Simulation summary

[r2SCAN] Mn₂CrGeSe₆ (space group R3, rhombohedral): number of 4p electrons per germanium atom in filled states = 2.1, number of 4p electrons per selenium atom in filled states = 4.6, normalized first moment of the occupied Se 4p projected density of states about E_F = -3.19 eV
[r2SCAN+rVV10] Mg₂Ga₂Se₅ (space group P3̄m1, trigonal): number of 4s electrons per gallium atom in filled states = 1.0, Ga 4s-band center vs. VBM (occupied states) = -7.55 eV, number of 4p electrons per gallium atom in filled states = 1.7, number of 4p electrons per selenium atom in filled states = 4.8, Se 4p-band center vs. VBM (occupied states) = -2.52 eV
[r2SCAN+rVV10] C₈H₁₆HgN₆S₂ (space group C2/c, monoclinic): number of 5d electrons per mercury atom in filled states = 9.8, Hg 5d-band center vs. VBM (occupied states) = -6.43 eV, number of 2p electrons per carbon atom in filled states = 2.7, C 2p-band center vs. VBM (occupied states) = -4.90 eV, number of 2p electrons per nitrogen atom in filled states = 3.5, N 2p-band center vs. VBM (occupied states) = -4.45 eV
[r2SCAN+U] Cu₂ZnB₂O₆ (space group P2₁/c, monoclinic): number of 3d electrons per copper atom in filled states = 9.2, Cu 3d-band center vs. VBM (occupied states) = -3.33 eV, number of 3d electrons per zinc atom in filled states = 9.9, Zn 3d-band center vs. VBM (occupied states) = -4.21 eV, number of 2p electrons per boron atom in filled states = 1.1, B 2p-band center vs. VBM (occupied states) = -5.49 eV
[r2SCAN] NpPuS₃ (space group Pnma, orthorhombic): number of 3p electrons per sulfur atom in filled states = 4.5, normalized first moment of the occupied S 3p projected density of states about E_F = -3.45 eV
[r2SCAN] CeAg₂TeO₆ (space group R3̄, rhombohedral): number of 5s electrons per tellurium atom in filled states = 0.7, Te 5s-band center vs. VBM (occupied states) = -9.59 eV, number of 5p electrons per tellurium atom in filled states = 1.2, Te 5p-band center vs. VBM (occupied states) = -5.80 eV, number of 2p electrons per oxygen atom in filled states = 4.9, O 2p-band center vs. VBM (occupied states) = -2.88 eV
[r2SCAN] ordered Zr₀.₂₅Ti₀.₇₅Ni₃ (space group P4/mmm, tetragonal): number of 4d electrons per zirconium atom in filled states = 3.3, normalized first moment of the occupied Zr 4d projected density of states about E_F = -3.97 eV, number of 3d electrons per titanium atom in filled states = 2.9, normalized first moment of the occupied Ti 3d projected density of states about E_F = -3.46 eV, number of 3d electrons per nickel atom in filled states = 8.8, normalized first moment of the occupied Ni 3d projected density of states about E_F = -2.82 eV
[r2SCAN] Nd₂ONCl (space group P3m1, trigonal): number of 3p electrons per chlorine atom in filled states = 5.5, Cl 3p-band center vs. VBM (occupied states) = -4.07 eV
[r2SCAN] TaNb₂Sn (space group P4₂/mmc, tetragonal): number of 5d electrons per tantalum atom in filled states = 4.0, normalized first moment of the occupied Ta 5d projected density of states about E_F = -1.84 eV, number of 4d electrons per niobium atom in filled states = 4.3, normalized first moment of the occupied Nb 4d projected density of states about E_F = -1.82 eV, number of 5s electrons per tin atom in filled states = 1.2, normalized first moment of the occupied Sn 5s projected density of states about E_F = -8.42 eV
[r2SCAN] Sc₂Mn₃Co (space group Cmcm, orthorhombic): number of 3d electrons per scandium atom in filled states = 2.0, normalized first moment of the occupied Sc 3d projected density of states about E_F = -1.59 eV, number of 3d electrons per manganese atom in filled states = 5.7, normalized first moment of the occupied Mn 3d projected density of states about E_F = -2.83 eV, number of 3d electrons per cobalt atom in filled states = 7.9, normalized first moment of the occupied Co 3d projected density of states about E_F = -1.73 eV
[r2SCAN+U] CsMo2O2(PO4)(P2O7) (space group P21): number of 2p electrons per oxygen atom in filled states = 4.9, O 2p-band center vs. VBM (occupied states) = -4.13 eV
[r2SCAN] Sr₂IrNbO₆ (space group C2/m, monoclinic): number of 5d electrons per iridium atom in filled states = 7.0, Ir 5d-band center vs. VBM (occupied states) = -2.95 eV, number of 4d electrons per niobium atom in filled states = 2.7, Nb 4d-band center vs. VBM (occupied states) = -5.65 eV, number of 2p electrons per oxygen atom in filled states = 5.0, O 2p-band center vs. VBM (occupied states) = -4.54 eV
[r2SCAN] SrRh6Sb3As (space group P-6m2): number of 4d electrons per rhodium atom in filled states = 8.4, normalized first moment of the occupied Rh 4d projected density of states about E_F = -2.69 eV, number of 5s electrons per antimony atom in filled states = 1.5, normalized first moment of the occupied Sb 5s projected density of states about E_F = -10.49 eV, number of 5p electrons per antimony atom in filled states = 3.4, normalized first moment of the occupied Sb 5p projected density of states about E_F = -4.29 eV
[r2SCAN+rVV10] Ba₂CaIn₂Bi₄ (space group C2/m, monoclinic): number of 5p electrons per barium atom in filled states = 6.0, normalized first moment of the occupied Ba 5p projected density of states about E_F = -14.60 eV, number of 5s electrons per indium atom in filled states = 1.3, normalized first moment of the occupied In 5s projected density of states about E_F = -5.75 eV, number of 5p electrons per indium atom in filled states = 2.0, number of 6s electrons per bismuth atom in filled states = 1.8
[r2SCAN] Gd₆RuSi₂S₁₄ (space group P3, trigonal): number of 3p electrons per sulfur atom in filled states = 4.6, S 3p-band center vs. VBM (occupied states) = -3.23 eV
[r2SCAN+U] Cs₃UF₈ (space group P6₃mc, hexagonal): number of 5p electrons per cesium atom in filled states = 5.9, Cs 5p-band center vs. VBM (occupied states) = -5.88 eV, number of 6d electrons per uranium atom in filled states = 1.3, U 6d-band center vs. VBM (occupied states) = -4.59 eV, number of 5f electrons per uranium atom in filled states = 2.3, U 5f-band center vs. VBM (occupied states) = -2.29 eV
[r2SCAN+rVV10] Fr₃GeS₃ (space group C2/m, monoclinic): number of 4s electrons per germanium atom in filled states = 1.3, Ge 4s-band center vs. VBM (occupied states) = -9.06 eV, number of 4p electrons per germanium atom in filled states = 2.3, number of 3p electrons per sulfur atom in filled states = 5.0, S 3p-band center vs. VBM (occupied states) = -1.53 eV
[r2SCAN] ordered CoSb₀.₅As₀.₅ (space group Pmmn, orthorhombic): number of 4s electrons per arsenic atom in filled states = 1.7, normalized first moment of the occupied As 4s projected density of states about E_F = -11.95 eV, number of 4p electrons per arsenic atom in filled states = 3.6, normalized first moment of the occupied As 4p projected density of states about E_F = -4.43 eV
[r2SCAN] Ti₃Pd₂Si₃ (space group Cmcm, orthorhombic): number of 3d electrons per titanium atom in filled states = 2.9, normalized first moment of the occupied Ti 3d projected density of states about E_F = -1.70 eV, number of 4d electrons per palladium atom in filled states = 9.2, normalized first moment of the occupied Pd 4d projected density of states about E_F = -4.46 eV, number of 3p electrons per silicon atom in filled states = 3.1, normalized first moment of the occupied Si 3p projected density of states about E_F = -3.73 eV
[r2SCAN] Ca2Pt5Ag5 (space group Pmmm): number of 5d electrons per platinum atom in filled states = 9.2, normalized first moment of the occupied Pt 5d projected density of states about E_F = -2.78 eV, number of 4d electrons per silver atom in filled states = 9.8, normalized first moment of the occupied Ag 4d projected density of states about E_F = -4.90 eV
[r2SCAN+rVV10] RbK₄AuP₂ (space group P6₃/mmc, hexagonal): number of 4p electrons per rubidium atom in filled states = 6.0, Rb 4p-band center vs. VBM (occupied states) = -12.53 eV, number of 3p electrons per potassium atom in filled states = 6.0, K 3p-band center vs. VBM (occupied states) = -14.93 eV, number of 5d electrons per gold atom in filled states = 9.7, Au 5d-band center vs. VBM (occupied states) = -4.08 eV
[r2SCAN+U] BiCrGeO₆ (space group P4₂nm, tetragonal): number of 4s electrons per germanium atom in filled states = 0.6, Ge 4s-band center vs. VBM (occupied states) = -8.44 eV, number of 4p electrons per germanium atom in filled states = 0.9, Ge 4p-band center vs. VBM (occupied states) = -5.45 eV, number of 2p electrons per oxygen atom in filled states = 5.0, O 2p-band center vs. VBM (occupied states) = -3.45 eV
[r2SCAN] Au₆ZnSn (space group C2/m, monoclinic): number of 5p electrons per tin atom in filled states = 2.8, normalized first moment of the occupied Sn 5p projected density of states about E_F = -4.18 eV
[r2SCAN] La2RuPd3Ge4 (space group P-4m2): number of 4d electrons per palladium atom in filled states = 9.2, normalized first moment of the occupied Pd 4d projected density of states about E_F = -3.87 eV, number of 4s electrons per germanium atom in filled states = 1.4, normalized first moment of the occupied Ge 4s projected density of states about E_F = -8.91 eV, number of 4p electrons per germanium atom in filled states = 2.7, normalized first moment of the occupied Ge 4p projected density of states about E_F = -3.30 eV